Simulation summary

| Compound | System | Method | Result |
|---|---|---|---|
| OH-terminated α-cristobalite SiO2(101), 4.9 single SiOH/nm² | reaction O-Si(nPr)(OMe)2* + H → O-Si(nPr)(OMe)* + MeOH (ligand's removal by a hydrogen atom; following O-H* + Si(nPr)(OMe)3 → O-Si(nPr)(OMe)2* + MeOH; the grafted Si is bonded to one O of the surface), 1.63 nm² cell | r2SCAN+rVV10 | ZPE(TS) − ZPE(adsorbed state) 0.08 eV; zero-point energy correction to the transition-state energy relative to the separated reactants 0.11 eV; change in the pre-reaction adsorption energy on including ZPE 0.03 eV; ZPE contribution to the overall reaction energy, with reactants and products both at infinite separation 0.20 eV |
| H-covered Si(001)-2×1 | reaction H* + H* → H2(g) (recombinative desorption) at the two atoms of one dimer (Si-H and Si-H), 2.36 nm² cell | r2SCAN+rVV10 | zero-point vibrational energy correction to the barrier height -0.10 eV; change in the reaction energy on including ZPE, with the products fully separated -0.16 eV |